Simulation summary

## La4LuSc3O12 (P-1), +1.5% shear strain between [010] and [100]
r2SCAN results
computed smallest direct gap: 4.363 eV

## Cd6Se5Te (R3), +1% uniaxial strain along [0001]
PBE0@PBE results
computed smallest direct gap: 2.073 eV

## half-Heusler ScNiSb (F-43m)
PBEsol results
computed smallest direct gap: 1.303 eV

## ordered MgS0.5Se0.5 (#156)
HSE06 results
computed smallest direct gap: 3.889 eV